Computed values

r2SCAN+D3(BJ) gives NaLi5O6 in Cm (remark: doubtful: it includes the strain energy of another functional's geometry) an energy of mixing ΔE_mix (reference states: LiO and NaO, both in space group C2/m) of 16.00 meV per atom.